We ran PBEsol on rescaled r²SCAN geometries on cleavage through a sheet of interstitial H in the (100) plane of Mo (space group Im-3m) (5.03 H per nm² or 1 per 2 primitive cells of the plane, neutral cell, cut between atomic planes 1.58 Å apart) (remark: not checked against measurements; may be of another magnetic state) and found that its change in the rigid work of separation per H atom (from the pure crystal's) is -1.46 eV, its peak traction (in rigid separation, estimated at r2SCAN's peak opening) is 36.9 GPa and its relative change in the peak traction (from the pure crystal's, estimated at r2SCAN's peak opening) is -12.6 %.